Simulation summary

crystal	case	method	remark	result
two-atom system of uncharged Tc and In in free space	pair energy minus the sum of the isolated-atom energies, lowest state found	scalar-relativistic PBE0	not checked against measurements	two-body interaction energy at 2.4 Å separation -1.351 eV
two-atom system of uncharged Li and S in free space	pair energy minus the sum of the isolated-atom energies, lowest state found	scalar-relativistic LDA	not checked against measurements	two-body interaction energy at 0.6 Å separation 90.49 eV; two-body interaction energy at 0.7 Å separation 54.35 eV; two-body interaction energy at 0.8 Å separation 34.70 eV; two-body interaction energy at 0.9 Å separation 23.33 eV; two-body interaction energy at 1 Å separation 15.88 eV; two-body interaction energy at 1.1 Å separation 10.32 eV
an isolated pair of neutral Ti and Fe atoms	lowest electronic state found, relative to the separate atoms	scalar-relativistic ωB97M-V	not checked against measurements	two-body interaction energy at 0.5 Å separation 1047.3 eV; two-body interaction energy at 0.6 Å separation 530.0 eV; two-body interaction energy at 0.7 Å separation 278.1 eV; two-body interaction energy at 0.8 Å separation 152.9 eV; two-body interaction energy at 0.9 Å separation 86.81 eV; two-body interaction energy at 1 Å separation 49.19 eV
two-atom system of uncharged Ar and La in free space	pair energy minus the sum of the isolated-atom energies, lowest state found	scalar-relativistic ωB97M-V	not checked against measurements	two-body interaction energy at 1.2 Å separation 85.43 eV; two-body interaction energy at 1.3 Å separation 59.75 eV; two-body interaction energy at 1.4 Å separation 42.41 eV; two-body interaction energy at 1.5 Å separation 30.06 eV; two-body interaction energy at 1.6 Å separation 21.41 eV; two-body interaction energy at 1.8 Å separation 10.95 eV
two-atom system of uncharged Na and Sb in free space	pair energy minus the sum of the isolated-atom energies, lowest state found	scalar-relativistic r²SCAN	not checked against measurements	two-body interaction energy at 1.1 Å separation 62.89 eV; two-body interaction energy at 1.2 Å separation 41.33 eV; two-body interaction energy at 1.3 Å separation 27.92 eV; two-body interaction energy at 1.4 Å separation 19.37 eV; two-body interaction energy at 1.5 Å separation 13.75 eV; two-body interaction energy at 1.6 Å separation 9.917 eV
two-atom system of uncharged V and Ba in free space	pair energy minus the sum of the isolated-atom energies, lowest state found	scalar-relativistic LDA	not checked against measurements	two-body interaction energy at 2.2 Å separation -1.287 eV; two-body interaction energy at 2.4 Å separation -1.787 eV
an isolated pair of neutral Fe and I atoms	lowest electronic state found, relative to the separate atoms	scalar-relativistic CCSD(T)	not checked against measurements	two-body interaction energy at 0.5 Å separation 2104.0 eV; two-body interaction energy at 0.6 Å separation 1131.0 eV; two-body interaction energy at 0.7 Å separation 661.0 eV; two-body interaction energy at 0.8 Å separation 410.8 eV; two-body interaction energy at 0.9 Å separation 262.7 eV; two-body interaction energy at 1 Å separation 167.0 eV
two-atom system of uncharged Mn and Se in free space	pair energy minus the sum of the isolated-atom energies, lowest state found	scalar-relativistic Hartree-Fock	not checked against measurements	two-body interaction energy at 0.25 Å separation 8933.5 eV; two-body interaction energy at 0.3 Å separation 5839.8 eV; two-body interaction energy at 0.35 Å separation 4021.2 eV; two-body interaction energy at 0.4 Å separation 2719.6 eV; two-body interaction energy at 0.45 Å separation 1895.5 eV; two-body interaction energy at 0.5 Å separation 1366.3 eV
two-atom system of uncharged Ni and Re in free space	pair energy minus the sum of the isolated-atom energies, lowest state found	scalar-relativistic Hartree-Fock	not checked against measurements; lacks spin-orbit coupling, which matters here	two-body interaction energy at 1 Å separation 143.9 eV; two-body interaction energy at 1.1 Å separation 89.03 eV; two-body interaction energy at 1.2 Å separation 56.65 eV; two-body interaction energy at 1.3 Å separation 37.46 eV; two-body interaction energy at 1.4 Å separation 25.67 eV; two-body interaction energy at 1.5 Å separation 18.12 eV
an isolated pair of neutral Ar and Y atoms	lowest electronic state found, relative to the separate atoms	scalar-relativistic MP2	not checked against measurements	two-body interaction energy at 2.4 Å separation 1.082 eV; two-body interaction energy at 2.6 Å separation 0.617 eV; two-body interaction energy at 2.8 Å separation 0.385 eV; two-body interaction energy at 3 Å separation 0.255 eV; two-body interaction energy at 3.25 Å separation 0.156 eV; two-body interaction energy at 3.5 Å separation 0.093 eV
an isolated pair of neutral Kr and La atoms	lowest electronic state found, relative to the separate atoms	scalar-relativistic r²SCAN	not checked against measurements; r2SCAN's free La atom has a configuration that isn't the lowest in CCSD(T)	two-body interaction energy at 1.1 Å separation 176.2 eV; two-body interaction energy at 1.2 Å separation 123.8 eV; two-body interaction energy at 1.3 Å separation 87.07 eV; two-body interaction energy at 1.4 Å separation 61.33 eV; two-body interaction energy at 1.5 Å separation 43.41 eV; two-body interaction energy at 1.6 Å separation 30.97 eV
two-atom system of uncharged Ir and Hg in free space	pair energy minus the sum of the isolated-atom energies, lowest state found	scalar-relativistic PBE0	not checked against measurements; lacks spin-orbit coupling, which matters here	two-body interaction energy at 2 Å separation 3.683 eV; two-body interaction energy at 2.2 Å separation 0.844 eV; two-body interaction energy at 2.4 Å separation -0.324 eV; two-body interaction energy at 2.6 Å separation -0.644 eV